Simulation summary

Compound & Symmetry & measured & Method & Modulus of rigidity [GPa] & Young modulus [GPa] \\
\hline
Re$_{3}$C$_{2}$ & R-3m & - & DFT-r2SCAN & 284 & 697 \\
TlZr$_{4}$Te$_{5}$ & P3m1 & - & r2SCAN+rVV10 & 41 & 102 \\
Mn$_{2}$O$_{2}$(TeO$_{3}$) & P-1 & - & r2SCAN+U+rVV10 & 29 & 75 \\
GaAlO$_{3}$ & Pna2$_{1}$ & - & DFT-r2SCAN & 99 & 255 \\
Ga$_{8}$BiAs$_{7}$ & F-43m & - & r2SCAN+rVV10 & 43 & 108 \\
Cu$_{9}$Mg$_{2}$InSn$_{4}$Te$_{16}$ & P-4 & - & DFT-r2SCAN & 20 & 54 \\
EuPb$_{2}$Bi & P4/mmm & - & r2SCAN+rVV10 & 16 & 43 \\
NaGaO2 & R-3m & - & r2SCAN+rVV10 & 88 & 218 \\
YTeCl & Pnma & - & DFT-r2SCAN & 18 & 47 \\
TiGe$_{3}$O$_{8}$ & C2/m & - & DFT-r2SCAN & 139 & 352 \\
TiV2Ru2 & I4/mmm & - & DFT-r2SCAN & 104 & 273 \\
Mg$_{6}$V$_{2}$O$_{9}$ & P-31m & - & r2SCAN+U & 119 & 287 \\
TlCaF$_{5}$·H$_{2}$O & Cm & - & r2SCAN+rVV10 & 14 & 37 \\
Fe$_{2}$Pt$_{5}$ & C2/c & - & DFT-r2SCAN & 68 & 185 \\
BaCa$_{3}$Mg$_{8}$N$_{8}$ & P-3m1 & - & DFT-r2SCAN & 72 & 177 \\
monoclinic Ag1 Au7 Be4 O16 & C2/m & - & r2SCAN+rVV10 & 54 & 142 \\
Ce$_{3}$(PO$_{4}$)$_{4}$ & P1 & - & r2SCAN+U & 38 & 87 \\
MoSi$_{2}$O$_{7}$ & Cm & - & r2SCAN+U & 24 & 53 \\
ScMnCo$_{2}$ & Fm-3m & - & DFT-r2SCAN & 72 & 186 \\
Ag2S & P212121 & - & DFT-r2SCAN & 11 & 31 \\
Cs$_{3}$Ta$_{14}$W$_{8}$Sn$_{2}$Sb$_{4}$ & C2/m & - & r2SCAN+rVV10 & 20 & 54 \\
η-AuSn4 & Ccce & AuSn4 (Aea2): Young's modulus 71.1 GPa (bulk specimen, resonance) & DFT-r2SCAN & 16 & 45 \\
MgIr3B4 & Cmcm & - & DFT-r2SCAN & 122 & 317 \\
Pt4In & Cmmm & - & DFT-r2SCAN & 66 & 181 \\